First-principles data

- La4SeS3O4 (Cm), at 2 GPa: LAK (remark: doubtful) hole effective mass (harmonic mean over directions) 0.889 m_0